Calculated properties

Task: estimate the r2SCAN result for Sr3Pd20Ge6 in Fm-3m.
Answer: DOS(E_F) 0.36 per eV per atom